Simulation summary

amorphous InGaZnO4 with a low mass density of 4.75 g cm⁻³, Ga atom (with a share of the trapped electrons; neighbours O at 1.94, 1.97 and 1.98 Å; nearest metal Zn at 2.55 Å; 1.5 Å from the defect) at an O vacancy (charge 0; the missing O was bonded to 1 Ga and 2 Zn; nearest metals Ga at 1.5 Å, Zn at 1.7 Å, Zn at 2.8 Å, In at 3.1 Å and Ga at 3.6 Å) by LAK ΔSCF on r²SCAN geometries (remark: not checked against measurements; a learned potential made the glass) => core-level Ga 2p binding-energy shift (relative to its element's mean in the defect-free film) -0.09 eV